Computed values

compound & space group & case & experiment & theory & formation energy from the elements [eV/atom] \\
\hline
MgCd(SeCN)₄ & P1̄, No. 2 & - & - & DFT-r2SCAN & 0.03 \\
Ti₂ZnC & P6₃/mmc, No. 194 & - & - & DFT-r2SCAN & -0.62 \\
CdSb₂Te₄ & R3̄m, No. 166 & - & - & r²SCAN+rVV10 & -0.22 \\
Y₂AlSi₂ & Immm, No. 71 & - & - & DFT-r2SCAN & -0.77 \\
PbGe₅Te₆ & P3m1, No. 156 & - & - & r²SCAN+rVV10 & -0.09 \\
BaSb₃ & C2/m, No. 12 & - & - & r²SCAN+rVV10 & -0.69 \\
Cu₃Sn & Pnma, No. 62 & - & Cu3Sn (orthorhombic Cu3Ti type, Pmmn): formation enthalpy -32.8 kJ/mol & DFT-r2SCAN & 0.07 \\
Pd₂Be₁₁ & R3m, No. 160 & - & - & DFT-r2SCAN & -0.26 \\
Sb(TeO₃)Br & P3m1, No. 156 & - & - & r²SCAN+rVV10 & -1.07 \\
YAlC & Cmcm & - & - & r²SCAN+rVV10 & -0.53 \\
Nb₂Zn & I4/mmm, No. 139 & no spin & - & DFT-r2SCAN & 0.02 \\
Cd₅Se₄I₂ & Pm, No. 6 & - & - & optB86b-vdW & -0.53 \\